First-principles data

Task: estimate the r2SCAN+rVV10 result for BiGeTe3 (space group C2/m) (at 300 K).
Answer: median speed (heat carriers along the worst direction) 0.77 km/s and median lifetime (heat carriers along the worst direction) 13 ps

Task: estimate the r2SCAN+rVV10 result for HfZr3S8 (space group R-3m) (at 300 K).
Answer: median speed (heat carriers along the worst direction) 1.6 km/s and median lifetime (heat carriers along the worst direction) 39 ps

Task: estimate the r2SCAN+rVV10 result for Ba2ScAlTe5 (space group Cmc2_1) (at 300 K).
Answer: median speed (heat carriers along the best direction) 1.3 km/s and median lifetime (heat carriers along the best direction) 9.7 ps

Q: What does r2SCAN+rVV10 give for BaEr2Se4 (space group Pnma) (at 300 K)?
A: The median speed (heat carriers along the best direction) is 1.3 km/s and the median lifetime (heat carriers along the best direction) is 11 ps.

Q: What does r2SCAN+rVV10 give for PaOI2 (space group R3m) (at 300 K)?
A: The median speed (heat carriers along the best direction) is 1.6 km/s and the median lifetime (heat carriers along the best direction) is 13 ps.

Task: estimate the r2SCAN result for CaIr(BO3)2 (space group R-3) (at 300 K).
Answer: median speed (heat carriers along the best direction) 2.7 km/s and median lifetime (heat carriers along the best direction) 11 ps

Task: estimate the r2SCAN+rVV10 result for MoTeSe (space group R3m) (at 600 K).
Answer: median speed (heat carriers along the worst direction) 1.1 km/s and median lifetime (heat carriers along the worst direction) 54 ps

Task: estimate the r2SCAN+rVV10 result for NiPSe3 (space group C2/m) (at 300 K).
Answer: median speed (heat carriers along the best direction) 2.3 km/s and median lifetime (heat carriers along the best direction) 21 ps